- AuKPuSe$_3$ [No. 63]: r²SCAN+rVV10 shifted to the HSE06 gap long-wavelength limit of the optical refractive index n$_∞$ 3.19, ε$_∞$ 10.2, 589 nm refractive index 2.27, optical birefringence (λ → ∞) 1.006, birefringence value (Δn) at λ = 589 nm 1.321, lowest photon energy with direct absorption coefficient α$_{dir}$ ≥ 1 μm⁻¹ 0.83 eV
- C$_8$H$_{12}$N$_2$O$_5$ [No. 2]: r²SCAN+rVV10 shifted to the HSE06 gap long-wavelength limit of the optical refractive index n$_∞$ 1.59, ε$_∞$ 2.54, 589 nm refractive index 1.61, optical birefringence (λ → ∞) 0.144, birefringence value (Δn) at λ = 589 nm 0.151, Abbe number 59
- Ti2Ni2AlBi [I-42d]: r²SCAN shifted to the HSE06 gap + SOC long-wavelength limit of the optical refractive index n$_∞$ 4.79, ε$_∞$ 22.9, 589 nm refractive index 4.56, optical birefringence (λ → ∞) 0.029, birefringence value (Δn) at λ = 589 nm 0.450, lowest photon energy with direct absorption coefficient α$_{dir}$ ≥ 1 μm⁻¹ 1.00 eV
- Li3PaSe4 [P2/c]: r²SCAN shifted to the HSE06 gap long-wavelength limit of the optical refractive index n$_∞$ 2.57, ε$_∞$ 6.61, 589 nm refractive index 2.93, optical birefringence (λ → ∞) 0.119, birefringence value (Δn) at λ = 589 nm 0.192, lowest photon energy with direct absorption coefficient α$_{dir}$ ≥ 1 μm⁻¹ 2.31 eV
- Ag$_5$O$_4$PTe [No. 129]: r²SCAN shifted to the HSE06 gap long-wavelength limit of the optical refractive index n$_∞$ 2.50, ε$_∞$ 6.25, 589 nm refractive index 2.77, optical birefringence (λ → ∞) 0.118, birefringence value (Δn) at λ = 589 nm 0.186, lowest photon energy with direct absorption coefficient α$_{dir}$ ≥ 1 μm⁻¹ 1.78 eV
- As$_2$O$_8$PuRb [No. 2]: r²SCAN shifted to the HSE06 gap long-wavelength limit of the optical refractive index n$_∞$ 1.81, ε$_∞$ 3.29, 589 nm refractive index 1.88, optical birefringence (λ → ∞) 0.057, birefringence value (Δn) at λ = 589 nm 0.071, Abbe number 12
- BeCa$_2$P$_2$ [No. 36]: r²SCAN shifted to the HSE06 gap long-wavelength limit of the optical refractive index n$_∞$ 2.79, ε$_∞$ 7.80, 589 nm refractive index 3.37, optical birefringence (λ → ∞) 0.080, birefringence value (Δn) at λ = 589 nm 0.228, lowest photon energy with direct absorption coefficient α$_{dir}$ ≥ 1 μm⁻¹ 1.73 eV
- CrF$_6$U [No. 12]: r²SCAN+U shifted to the HSE06 gap long-wavelength limit of the optical refractive index n$_∞$ 1.68, ε$_∞$ 2.81, 589 nm refractive index 2.06, optical birefringence (λ → ∞) 0.489, birefringence value (Δn) at λ = 589 nm 1.292, lowest photon energy with direct absorption coefficient α$_{dir}$ ≥ 1 μm⁻¹ 2.39 eV